First-principles data

Q: What does LDA give for monoclinic In<sub>2</sub>V<sub>2</sub>O<sub>3</sub>S<sub>3</sub> (space group C2, monoclinic) (moments aligned ferromagnetically)?
A: The density of states within about 0.4 eV of the Fermi level is 0.430 states/eV per atom, the spin polarisation near the Fermi level is 74.58 % and the largest spin moment on one atom is 1.987 μB.

Q: What does r2SCAN give for hexagonal SnGe<sub>3</sub> (space group P6<sub>3</sub>mc, hexagonal) (under biaxial strain of -0.5% in the (0001) plane)?
A: The volume is 25.6 Å³ per atom.